Relaxed structures from a DFT study of the reaction O-H* + (O)2Ti(NMe2)2* → (O)3Ti(NMe2)* + HNMe2 (later ligand exchange; following O-H* + Ti(NMe2)4 → O-Ti(NMe2)3* + HNMe2 and then O-H* + O-Ti(NMe2)3* → (O)2Ti(NMe2)2* + HNMe2; the grafted Ti is bonded to two O of the surface) on hydroxylated anatase TiO2(001), with 4.7 terminal OH per nm²

They can include metastable forms and reference structures, such as a clean host or a free molecule. Learned potentials proposed many of the starting structures, and made any amorphous part.

A slab (C4H22N2O78Ti37), relaxed in r2SCAN+rVV10 with the first 63 atoms held:
143
Lattice="11.3252 0 0 0 11.3252 0 0 0 27.5" pbc="T T F"
H 8.209 0.358 6
H 1.219 0.565 6.51
H 5.074 3.08 6.616
O 7.602 0.597 6.709
H 11.316 2.146 6.725
O 0.296 0.587 6.818
O 3.492 0.589 6.821
H 3.692 1.567 6.768
H 7.426 2.144 6.76
O 11.254 3.138 6.788
O 4.137 3.077 6.883
O 7.269 3.125 6.881
O 0.017 5.879 7.621
O 3.733 5.895 7.627
O 7.56 5.909 7.598
O 11.28 9.149 7.622
O 3.805 9.166 7.598
O 7.571 9.197 7.658
Ti 11.31 4.165 8.206
Ti 3.755 10.856 8.22
Ti 7.536 10.867 8.233
Ti 3.772 4.221 8.28
Ti 7.527 4.213 8.252
Ti 11.322 10.812 8.269
Ti -0.001 7.499 8.414
Ti 3.772 7.538 8.405
Ti 7.549 7.511 8.417
O 9.453 11.131 8.65
O 5.666 11.151 8.643
O 1.91 3.917 8.657
O 9.411 4.004 8.693
O 5.644 4.198 8.778
O 5.663 7.532 8.775
O 9.434 7.519 8.785
O 1.884 7.566 8.78
O 1.871 10.9 8.752
O 3.765 3.738 10.233
O 7.541 3.722 10.218
O 11.323 3.737 10.187
O 7.551 11.246 10.197
O 11.315 11.25 10.237
O 3.781 11.277 10.204
O 3.774 7.502 10.328
O 7.546 7.479 10.333
O 11.324 7.494 10.337
Ti 1.874 3.714 10.639
Ti 9.431 3.734 10.633
Ti 5.655 11.305 10.639
Ti 9.438 11.298 10.65
Ti 5.659 3.75 10.664
Ti 1.887 7.501 10.727
Ti 5.658 7.518 10.728
Ti 9.437 7.51 10.728
Ti 1.89 11.271 10.658
O 1.876 1.839 11.058
O 5.665 1.846 11.06
O 9.434 1.844 11.06
O 1.883 5.615 11.093
O 5.657 5.632 11.125
O 9.435 5.617 11.103
O 1.894 9.389 11.119
O 5.66 9.404 11.093
O 9.427 9.398 11.096
O 5.638 11.289 12.611
O 9.454 11.297 12.631
O 1.886 3.724 12.673
O 5.663 3.726 12.693
O 9.418 3.725 12.683
O 1.88 7.503 12.685
O 5.65 7.518 12.696
O 9.455 7.514 12.683
O 1.87 11.292 12.652
Ti 1.87 9.409 13.041
Ti 5.646 9.415 13.022
Ti 9.457 9.413 13.025
Ti 5.643 1.841 13.074
Ti 1.85 1.856 13.101
Ti 9.451 1.856 13.103
Ti 1.888 5.603 13.125
Ti 5.658 5.599 13.126
Ti 9.451 5.596 13.112
O -0.001 9.422 13.441
O 3.763 9.405 13.425
O 7.548 9.426 13.395
O 3.757 1.814 13.51
O 7.535 1.794 13.5
O 7.55 5.655 13.537
O 11.313 1.86 13.55
O 0.001 5.607 13.554
O 3.787 5.616 13.572
O 5.646 1.519 15.003
O 1.884 9.392 14.998
O 5.66 9.446 14.965
O 9.429 9.411 14.972
O 1.902 1.646 15.086
O 9.385 1.627 15.067
O 5.692 5.783 15.11
O 1.893 5.908 15.055
O 9.427 5.873 15.057
Ti 3.767 9.388 15.341
Ti 7.549 9.409 15.294
Ti 7.526 1.356 15.445
Ti 11.32 9.42 15.387
Ti 3.744 1.373 15.463
Ti 0.007 6.086 15.542
Ti 7.561 6.096 15.497
Ti 11.306 1.434 15.596
Ti 3.775 6.058 15.555
O 3.824 7.766 16.145
O 7.521 7.773 16.084
O 3.761 11.037 16.131
O 7.562 11.033 16.123
O 11.297 7.781 16.181
O 11.303 11.019 16.216
O 4.024 2.49 16.92
O 11.255 2.496 16.916
H 0.086 4.002 16.906
O 0.01 5.014 16.939
O 7.28 2.352 16.978
H 3.712 4.062 17.029
O 3.723 5.056 17.012
O 7.715 5.199 17.104
H 4.965 2.488 17.156
Ti 7.638 3.718 18.039
H 10.137 2.981 18.096
H 8.982 1.118 18.933
N 9.483 3.163 18.896
H 10.185 5.129 19.145
N 6.359 3.835 19.406
H 6.285 5.935 19.4
H 6.115 1.747 19.538
H 4.71 5.143 19.506
C 9.375 1.876 19.611
H 4.614 2.678 19.663
C 10.072 4.223 19.738
C 5.754 5.087 19.834
C 5.676 2.666 19.934
H 10.361 1.556 19.958
H 11.061 3.918 20.09
H 8.709 1.984 20.468
H 9.425 4.406 20.597
H 5.786 5.174 20.927
H 5.749 2.636 21.029

A slab (C4H22N2O78Ti37), relaxed in r2SCAN+rVV10 with the first 63 atoms held:
143
Lattice="11.3252 0 0 0 11.3252 0 0 0 27.5" pbc="T T F"
H 8.209 0.358 6
H 1.219 0.565 6.51
H 5.074 3.08 6.616
O 7.602 0.597 6.709
H 11.316 2.146 6.725
O 0.296 0.587 6.818
O 3.492 0.589 6.821
H 3.692 1.567 6.768
H 7.426 2.144 6.76
O 11.254 3.138 6.788
O 4.137 3.077 6.883
O 7.269 3.125 6.881
O 0.017 5.879 7.621
O 3.733 5.895 7.627
O 7.56 5.909 7.598
O 11.28 9.149 7.622
O 3.805 9.166 7.598
O 7.571 9.197 7.658
Ti 11.31 4.165 8.206
Ti 3.755 10.856 8.22
Ti 7.536 10.867 8.233
Ti 3.772 4.221 8.28
Ti 7.527 4.213 8.252
Ti 11.322 10.812 8.269
Ti -0.001 7.499 8.414
Ti 3.772 7.538 8.405
Ti 7.549 7.511 8.417
O 9.453 11.131 8.65
O 5.666 11.151 8.643
O 1.91 3.917 8.657
O 9.411 4.004 8.693
O 5.644 4.198 8.778
O 5.663 7.532 8.775
O 9.434 7.519 8.785
O 1.884 7.566 8.78
O 1.871 10.9 8.752
O 3.765 3.738 10.233
O 7.541 3.722 10.218
O 11.323 3.737 10.187
O 7.551 11.246 10.197
O 11.315 11.25 10.237
O 3.781 11.277 10.204
O 3.774 7.502 10.328
O 7.546 7.479 10.333
O 11.324 7.494 10.337
Ti 1.874 3.714 10.639
Ti 9.431 3.734 10.633
Ti 5.655 11.305 10.639
Ti 9.438 11.298 10.65
Ti 5.659 3.75 10.664
Ti 1.887 7.501 10.727
Ti 5.658 7.518 10.728
Ti 9.437 7.51 10.728
Ti 1.89 11.271 10.658
O 1.876 1.839 11.058
O 5.665 1.846 11.06
O 9.434 1.844 11.06
O 1.883 5.615 11.093
O 5.657 5.632 11.125
O 9.435 5.617 11.103
O 1.894 9.389 11.119
O 5.66 9.404 11.093
O 9.427 9.398 11.096
O 1.866 11.28 12.629
O 5.633 11.3 12.631
O 9.45 11.299 12.635
O 1.893 3.719 12.677
O 5.671 3.73 12.69
O 9.404 3.725 12.683
O 1.885 7.5 12.691
O 5.647 7.522 12.69
O 9.462 7.514 12.682
Ti 1.871 9.398 13.042
Ti 5.643 9.423 13.021
Ti 9.458 9.414 13.025
Ti 1.843 1.831 13.088
Ti 5.634 1.862 13.088
Ti 9.443 1.858 13.107
Ti 1.901 5.588 13.126
Ti 5.668 5.613 13.122
Ti 9.454 5.598 13.11
O 0.001 9.42 13.446
O 3.761 9.409 13.429
O 7.548 9.418 13.388
O 3.759 1.821 13.516
O 7.52 1.78 13.525
O 11.3 1.875 13.533
O 7.559 5.656 13.531
O 0.01 5.603 13.554
O 3.795 5.613 13.572
O 1.878 1.43 14.993
O 1.885 9.417 15.005
O 5.659 9.417 14.96
O 9.428 9.412 14.97
O 9.395 1.647 15.08
O 5.621 1.7 15.086
O 5.704 5.836 15.091
O 1.906 5.87 15.068
O 9.436 5.887 15.052
Ti 3.767 9.393 15.346
Ti 7.547 9.411 15.287
Ti 11.32 9.412 15.391
Ti 3.744 1.38 15.47
Ti 7.525 1.386 15.469
Ti 0.016 6.076 15.532
Ti 7.571 6.111 15.497
Ti 11.317 1.397 15.569
Ti 3.795 6.06 15.554
O 3.808 7.768 16.148
O 7.54 7.787 16.098
O 3.815 11.044 16.136
O 7.524 11.048 16.09
O 11.311 7.769 16.176
O 11.269 11 16.236
O 0.163 2.477 16.878
O 3.387 2.504 16.904
H 0.157 3.987 16.864
O 0 4.989 16.926
O 7.454 2.32 17.046
H 3.737 4.054 17.015
O 3.842 5.044 17.003
H 2.432 2.527 17.1
O 7.703 5.2 17.084
H 10.236 3.115 18.102
Ti 7.693 3.733 18.058
H 9.192 1.201 18.935
N 9.586 3.268 18.895
H 10.199 5.263 19.139
N 6.436 3.815 19.444
H 6.106 1.739 19.469
H 4.637 2.72 19.514
H 4.84 5.189 19.518
H 6.45 5.915 19.522
C 9.533 1.98 19.617
C 10.122 4.356 19.736
C 5.672 2.656 19.87
C 5.863 5.074 19.893
H 10.526 1.713 19.987
H 11.119 4.099 20.102
H 8.843 2.061 20.457
H 9.456 4.512 20.586
H 5.658 2.583 20.966
H 5.846 5.118 20.989

A slab (C4H22N2O78Ti37), relaxed in r2SCAN+rVV10 with the first 63 atoms held:
143
Lattice="11.3252 0 0 0 11.3252 0 0 0 27.5" pbc="T T F"
H 8.209 0.358 6
H 1.219 0.565 6.51
H 5.074 3.08 6.616
O 7.602 0.597 6.709
H 11.316 2.146 6.725
O 0.296 0.587 6.818
O 3.492 0.589 6.821
H 3.692 1.567 6.768
H 7.426 2.144 6.76
O 11.254 3.138 6.788
O 4.137 3.077 6.883
O 7.269 3.125 6.881
O 0.017 5.879 7.621
O 3.733 5.895 7.627
O 7.56 5.909 7.598
O 11.28 9.149 7.622
O 3.805 9.166 7.598
O 7.571 9.197 7.658
Ti 11.31 4.165 8.206
Ti 3.755 10.856 8.22
Ti 7.536 10.867 8.233
Ti 3.772 4.221 8.28
Ti 7.527 4.213 8.252
Ti 11.322 10.812 8.269
Ti -0.001 7.499 8.414
Ti 3.772 7.538 8.405
Ti 7.549 7.511 8.417
O 9.453 11.131 8.65
O 5.666 11.151 8.643
O 1.91 3.917 8.657
O 9.411 4.004 8.693
O 5.644 4.198 8.778
O 5.663 7.532 8.775
O 9.434 7.519 8.785
O 1.884 7.566 8.78
O 1.871 10.9 8.752
O 3.765 3.738 10.233
O 7.541 3.722 10.218
O 11.323 3.737 10.187
O 7.551 11.246 10.197
O 11.315 11.25 10.237
O 3.781 11.277 10.204
O 3.774 7.502 10.328
O 7.546 7.479 10.333
O 11.324 7.494 10.337
Ti 1.874 3.714 10.639
Ti 9.431 3.734 10.633
Ti 5.655 11.305 10.639
Ti 9.438 11.298 10.65
Ti 5.659 3.75 10.664
Ti 1.887 7.501 10.727
Ti 5.658 7.518 10.728
Ti 9.437 7.51 10.728
Ti 1.89 11.271 10.658
O 1.876 1.839 11.058
O 5.665 1.846 11.06
O 9.434 1.844 11.06
O 1.883 5.615 11.093
O 5.657 5.632 11.125
O 9.435 5.617 11.103
O 1.894 9.389 11.119
O 5.66 9.404 11.093
O 9.427 9.398 11.096
O 5.656 11.299 12.639
O 9.444 11.278 12.619
O 1.857 3.717 12.663
O 5.664 3.729 12.692
O 9.452 3.714 12.685
O 1.843 7.501 12.694
O 5.675 7.533 12.66
O 9.413 7.499 12.696
O 1.909 11.298 12.655
Ti 1.878 9.419 13.037
Ti 5.648 9.429 13.03
Ti 9.424 9.401 13.026
Ti 9.456 1.834 13.083
Ti 1.918 1.868 13.11
Ti 5.687 1.871 13.111
Ti 1.866 5.606 13.112
Ti 5.604 5.636 13.092
Ti 9.424 5.58 13.125
O 3.767 9.359 13.412
O 7.54 9.394 13.433
O 11.308 9.393 13.418
O 0.041 1.779 13.534
O 7.581 1.785 13.506
O 3.736 5.621 13.46
O 7.522 5.596 13.55
O 3.791 1.815 13.563
O 11.286 5.629 13.572
O 9.47 1.521 15.002
O 5.605 6.104 14.969
O 5.654 9.4 14.994
O 9.428 9.416 14.986
O 1.864 9.513 14.973
O 5.74 1.749 15.067
O 9.378 5.733 15.12
O 1.877 5.76 15.082
O 1.896 1.837 15.162
Ti 7.536 9.336 15.341
Ti 3.755 9.388 15.321
Ti 11.315 9.402 15.329
Ti 7.602 1.343 15.495
Ti 0.037 1.412 15.497
Ti 3.749 5.841 15.515
Ti 7.475 5.985 15.468
Ti 11.293 6.03 15.547
Ti 3.816 1.627 15.556
O 4.039 3.984 15.828
O 3.636 7.746 15.952
O 3.786 11.231 15.956
O 7.57 7.679 16.122
O 0.007 7.754 16.097
O 7.526 10.995 16.125
O 0.018 11.067 16.119
O 6.938 4.722 16.707
O 7.825 2.316 17.011
O 11.006 2.485 16.969
H 7.786 3.298 16.962
O 11.322 5.047 17.014
H 11.251 4.053 17.059
H 10.086 2.385 17.269
Ti 5.306 4.013 17.306
O 4.366 2.174 17.378
N 4.269 5.735 17.6
H 2.483 4.602 17.819
H 5.869 7.097 17.754
H 4.743 1.482 17.933
H 2.323 6.321 18.199
C 2.992 5.455 18.273
C 4.968 6.811 18.294
H 4.32 7.689 18.368
H 7.543 4.674 19.056
N 5.674 3.701 19.166
H 3.162 5.242 19.335
H 5.241 6.489 19.306
H 3.87 2.775 19.719
C 6.927 4.13 19.769
C 4.838 3.041 20.143
H 7.498 3.262 20.126
H 5.318 2.126 20.522
H 6.743 4.782 20.634
H 4.662 3.688 21.014

A slab (C4H22N2O78Ti37), relaxed in r2SCAN+rVV10 with the first 63 atoms held:
143
Lattice="11.3252 0 0 0 11.3252 0 0 0 27.5" pbc="T T F"
H 8.209 0.358 6
H 1.219 0.565 6.51
H 5.074 3.08 6.616
O 7.602 0.597 6.709
H 11.316 2.146 6.725
O 0.296 0.587 6.818
O 3.492 0.589 6.821
H 3.692 1.567 6.768
H 7.426 2.144 6.76
O 11.254 3.138 6.788
O 4.137 3.077 6.883
O 7.269 3.125 6.881
O 0.017 5.879 7.621
O 3.733 5.895 7.627
O 7.56 5.909 7.598
O 11.28 9.149 7.622
O 3.805 9.166 7.598
O 7.571 9.197 7.658
Ti 11.31 4.165 8.206
Ti 3.755 10.856 8.22
Ti 7.536 10.867 8.233
Ti 3.772 4.221 8.28
Ti 7.527 4.213 8.252
Ti 11.322 10.812 8.269
Ti -0.001 7.499 8.414
Ti 3.772 7.538 8.405
Ti 7.549 7.511 8.417
O 9.453 11.131 8.65
O 5.666 11.151 8.643
O 1.91 3.917 8.657
O 9.411 4.004 8.693
O 5.644 4.198 8.778
O 5.663 7.532 8.775
O 9.434 7.519 8.785
O 1.884 7.566 8.78
O 1.871 10.9 8.752
O 3.765 3.738 10.233
O 7.541 3.722 10.218
O 11.323 3.737 10.187
O 7.551 11.246 10.197
O 11.315 11.25 10.237
O 3.781 11.277 10.204
O 3.774 7.502 10.328
O 7.546 7.479 10.333
O 11.324 7.494 10.337
Ti 1.874 3.714 10.639
Ti 9.431 3.734 10.633
Ti 5.655 11.305 10.639
Ti 9.438 11.298 10.65
Ti 5.659 3.75 10.664
Ti 1.887 7.501 10.727
Ti 5.658 7.518 10.728
Ti 9.437 7.51 10.728
Ti 1.89 11.271 10.658
O 1.876 1.839 11.058
O 5.665 1.846 11.06
O 9.434 1.844 11.06
O 1.883 5.615 11.093
O 5.657 5.632 11.125
O 9.435 5.617 11.103
O 1.894 9.389 11.119
O 5.66 9.404 11.093
O 9.427 9.398 11.096
O 1.88 11.292 12.648
O 5.627 11.292 12.614
O 9.458 11.291 12.623
O 1.891 3.733 12.677
O 5.671 3.734 12.69
O 9.403 3.733 12.683
O 1.871 7.508 12.676
O 5.656 7.517 12.698
O 9.447 7.508 12.691
Ti 1.871 9.412 13.042
Ti 5.644 9.418 13.023
Ti 9.457 9.412 13.026
Ti 1.863 1.847 13.119
Ti 5.638 1.839 13.087
Ti 9.451 1.847 13.097
Ti 1.877 5.603 13.101
Ti 5.665 5.592 13.114
Ti 9.44 5.588 13.12
O -0.001 9.444 13.446
O 3.761 9.431 13.43
O 7.548 9.453 13.395
O 7.538 1.811 13.492
O 3.768 1.867 13.542
O 11.315 1.892 13.535
O 3.791 5.649 13.544
O 11.314 5.618 13.553
O 7.538 5.674 13.57
O 1.887 1.537 15.045
O 5.666 1.479 15.005
O 9.401 1.5 15.019
O 1.899 5.961 15.016
O 1.883 9.345 15.002
O 5.659 9.391 14.963
O 9.429 9.355 14.972
O 9.429 5.76 15.109
O 5.657 5.681 15.162
Ti 3.765 9.388 15.347
Ti 7.547 9.37 15.293
Ti 7.536 1.297 15.424
Ti 11.319 9.394 15.39
Ti 3.768 1.371 15.513
Ti 7.556 6.033 15.541
Ti 0.012 6.058 15.537
Ti 3.78 6.054 15.499
Ti 11.312 1.393 15.561
O 3.835 7.724 16.124
O 7.518 7.714 16.074
O 7.553 10.972 16.132
O 11.287 7.735 16.182
O 3.773 10.997 16.164
O 11.3 10.977 16.222
O 11.234 2.502 16.845
O 7.468 2.325 16.919
O 3.863 2.433 16.918
H 0.172 3.96 16.873
O 0.242 4.98 16.94
H 3.74 3.423 16.969
O 3.414 4.964 16.963
H 2.461 4.96 17.167
O 7.649 5.193 17.185
H 10.132 3.036 18.074
Ti 7.615 3.662 18.052
N 9.5 3.205 18.889
H 9.084 1.144 18.95
H 10.145 5.195 19.103
H 6.236 1.511 19.343
H 4.668 2.311 19.423
N 6.327 3.612 19.41
H 4.584 4.785 19.542
C 9.457 1.922 19.617
H 6.101 5.693 19.571
C 10.065 4.294 19.708
C 5.701 2.354 19.785
H 10.46 1.644 19.949
C 5.617 4.776 19.908
H 11.065 4.024 20.059
H 8.798 2.01 20.482
H 9.419 4.472 20.569
H 5.703 2.233 20.876
H 5.596 4.775 21.006

A slab (C2H15NO78Ti37), relaxed in r2SCAN+rVV10 with the first 63 atoms held:
133
Lattice="11.3252 0 0 0 11.3252 0 0 0 27.5" pbc="T T F"
H 8.209 0.358 6
H 1.219 0.565 6.51
H 5.074 3.08 6.616
O 7.602 0.597 6.709
H 11.316 2.146 6.725
O 0.296 0.587 6.818
O 3.492 0.589 6.821
H 3.692 1.567 6.768
H 7.426 2.144 6.76
O 11.254 3.138 6.788
O 4.137 3.077 6.883
O 7.269 3.125 6.881
O 0.017 5.879 7.621
O 3.733 5.895 7.627
O 7.56 5.909 7.598
O 11.28 9.149 7.622
O 3.805 9.166 7.598
O 7.571 9.197 7.658
Ti 11.31 4.165 8.206
Ti 3.755 10.856 8.22
Ti 7.536 10.867 8.233
Ti 3.772 4.221 8.28
Ti 7.527 4.213 8.252
Ti 11.322 10.812 8.269
Ti -0.001 7.499 8.414
Ti 3.772 7.538 8.405
Ti 7.549 7.511 8.417
O 9.453 11.131 8.65
O 5.666 11.151 8.643
O 1.91 3.917 8.657
O 9.411 4.004 8.693
O 5.644 4.198 8.778
O 5.663 7.532 8.775
O 9.434 7.519 8.785
O 1.884 7.566 8.78
O 1.871 10.9 8.752
O 3.765 3.738 10.233
O 7.541 3.722 10.218
O 11.323 3.737 10.187
O 7.551 11.246 10.197
O 11.315 11.25 10.237
O 3.781 11.277 10.204
O 3.774 7.502 10.328
O 7.546 7.479 10.333
O 11.324 7.494 10.337
Ti 1.874 3.714 10.639
Ti 9.431 3.734 10.633
Ti 5.655 11.305 10.639
Ti 9.438 11.298 10.65
Ti 5.659 3.75 10.664
Ti 1.887 7.501 10.727
Ti 5.658 7.518 10.728
Ti 9.437 7.51 10.728
Ti 1.89 11.271 10.658
O 1.876 1.839 11.058
O 5.665 1.846 11.06
O 9.434 1.844 11.06
O 1.883 5.615 11.093
O 5.657 5.632 11.125
O 9.435 5.617 11.103
O 1.894 9.389 11.119
O 5.66 9.404 11.093
O 9.427 9.398 11.096
O 5.665 11.302 12.632
O 9.414 11.276 12.584
O 1.898 3.73 12.671
O 5.628 3.742 12.694
O 9.437 3.735 12.689
O 1.892 7.502 12.698
O 5.668 7.517 12.697
O 9.429 7.518 12.677
O 1.877 11.296 12.651
Ti 1.88 9.41 13.04
Ti 5.668 9.423 13.032
Ti 9.427 9.406 13.032
Ti 1.868 1.842 13.123
Ti 9.412 1.821 13.065
Ti 5.652 1.854 13.119
Ti 1.896 5.581 13.102
Ti 5.677 5.603 13.136
Ti 9.43 5.589 13.088
O 7.549 9.449 13.44
O 3.773 9.456 13.42
O 11.315 9.47 13.434
O 7.535 1.892 13.516
O 11.298 1.89 13.517
O 0.024 5.669 13.521
O 3.757 1.847 13.557
O 7.549 5.628 13.563
O 3.773 5.672 13.584
O 9.409 1.202 14.882
O 9.475 5.916 15.006
O 5.654 9.343 14.975
O 1.888 9.367 14.982
O 9.435 9.355 14.994
O 1.84 1.594 15.059
O 5.666 1.562 15.054
O 1.868 5.677 15.152
O 5.675 5.745 15.153
Ti 3.774 9.398 15.331
Ti 7.545 9.361 15.372
Ti 11.318 9.425 15.355
Ti 7.56 1.307 15.477
Ti 3.754 1.398 15.522
Ti 11.251 1.38 15.471
Ti 3.775 6.029 15.54
Ti 0.003 6.082 15.473
Ti 7.583 6.026 15.568
O 0.052 7.734 16.096
O 3.771 7.702 16.094
O 3.765 11.008 16.133
O 7.529 7.714 16.17
O 0.024 11.012 16.192
O 7.491 10.951 16.2
O 10.757 2.553 16.68
O 7.987 2.412 16.764
O 3.742 2.443 16.93
H 3.736 3.433 17.042
O 8.051 5.021 16.961
O 10.935 5.036 17.026
O 3.767 5.012 17.104
Ti 9.284 3.654 17.313
H 0.365 4.513 17.33
H 4.428 5.24 17.767
H 9.876 1.438 18.987
N 9.359 3.462 19.155
H 8.816 5.441 19.568
C 9.627 2.171 19.754
C 9.012 4.506 20.094
H 8.749 1.811 20.304
H 10.469 2.237 20.454
H 8.117 4.235 20.667
H 9.832 4.673 20.803

A slab (C2H15NO78Ti37), relaxed in r2SCAN+rVV10 with the first 63 atoms held:
133
Lattice="11.3252 0 0 0 11.3252 0 0 0 27.5" pbc="T T F"
H 8.209 0.358 6
H 1.219 0.565 6.51
H 5.074 3.08 6.616
O 7.602 0.597 6.709
H 11.316 2.146 6.725
O 0.296 0.587 6.818
O 3.492 0.589 6.821
H 3.692 1.567 6.768
H 7.426 2.144 6.76
O 11.254 3.138 6.788
O 4.137 3.077 6.883
O 7.269 3.125 6.881
O 0.017 5.879 7.621
O 3.733 5.895 7.627
O 7.56 5.909 7.598
O 11.28 9.149 7.622
O 3.805 9.166 7.598
O 7.571 9.197 7.658
Ti 11.31 4.165 8.206
Ti 3.755 10.856 8.22
Ti 7.536 10.867 8.233
Ti 3.772 4.221 8.28
Ti 7.527 4.213 8.252
Ti 11.322 10.812 8.269
Ti -0.001 7.499 8.414
Ti 3.772 7.538 8.405
Ti 7.549 7.511 8.417
O 9.453 11.131 8.65
O 5.666 11.151 8.643
O 1.91 3.917 8.657
O 9.411 4.004 8.693
O 5.644 4.198 8.778
O 5.663 7.532 8.775
O 9.434 7.519 8.785
O 1.884 7.566 8.78
O 1.871 10.9 8.752
O 3.765 3.738 10.233
O 7.541 3.722 10.218
O 11.323 3.737 10.187
O 7.551 11.246 10.197
O 11.315 11.25 10.237
O 3.781 11.277 10.204
O 3.774 7.502 10.328
O 7.546 7.479 10.333
O 11.324 7.494 10.337
Ti 1.874 3.714 10.639
Ti 9.431 3.734 10.633
Ti 5.655 11.305 10.639
Ti 9.438 11.298 10.65
Ti 5.659 3.75 10.664
Ti 1.887 7.501 10.727
Ti 5.658 7.518 10.728
Ti 9.437 7.51 10.728
Ti 1.89 11.271 10.658
O 1.876 1.839 11.058
O 5.665 1.846 11.06
O 9.434 1.844 11.06
O 1.883 5.615 11.093
O 5.657 5.632 11.125
O 9.435 5.617 11.103
O 1.894 9.389 11.119
O 5.66 9.404 11.093
O 9.427 9.398 11.096
O 5.665 11.302 12.633
O 9.416 11.276 12.584
O 1.898 3.73 12.67
O 5.628 3.742 12.694
O 9.437 3.735 12.689
O 1.893 7.502 12.698
O 5.669 7.517 12.697
O 9.429 7.519 12.676
O 1.875 11.296 12.652
Ti 1.881 9.41 13.04
Ti 5.668 9.423 13.032
Ti 9.427 9.406 13.032
Ti 1.865 1.842 13.124
Ti 9.411 1.821 13.066
Ti 5.651 1.853 13.121
Ti 1.897 5.581 13.101
Ti 5.676 5.603 13.135
Ti 9.431 5.59 13.087
O 7.55 9.448 13.44
O 3.773 9.457 13.42
O 11.316 9.467 13.435
O 7.536 1.891 13.516
O 11.298 1.89 13.519
O 0.025 5.668 13.52
O 3.757 1.846 13.558
O 7.549 5.627 13.563
O 3.773 5.672 13.583
O 9.41 1.204 14.884
O 9.475 5.927 15.002
O 5.654 9.341 14.975
O 1.889 9.367 14.982
O 9.435 9.353 14.995
O 1.84 1.593 15.061
O 5.666 1.561 15.055
O 1.869 5.68 15.149
O 5.674 5.744 15.152
Ti 3.774 9.398 15.331
Ti 7.546 9.357 15.372
Ti 11.319 9.424 15.355
Ti 7.56 1.304 15.479
Ti 3.754 1.398 15.522
Ti 11.251 1.378 15.475
Ti 3.775 6.029 15.54
Ti 0.002 6.083 15.47
Ti 7.583 6.025 15.564
O 0.055 7.734 16.098
O 3.772 7.701 16.095
O 3.766 11.008 16.133
O 7.527 7.71 16.172
O 7.491 10.947 16.2
O 0.025 11.011 16.193
O 10.757 2.545 16.694
O 7.983 2.403 16.771
O 3.743 2.444 16.93
O 8.055 5.01 16.95
H 3.738 3.434 17.042
O 10.936 5.03 17.016
O 3.763 5.013 17.105
Ti 9.285 3.646 17.316
H 0.367 4.512 17.326
H 4.411 5.249 17.778
H 10.032 1.489 19.029
N 9.335 3.461 19.161
H 8.616 5.388 19.554
C 9.66 2.19 19.775
C 8.85 4.465 20.084
H 8.775 1.752 20.251
H 10.433 2.322 20.542
H 7.944 4.118 20.596
H 9.608 4.682 20.846
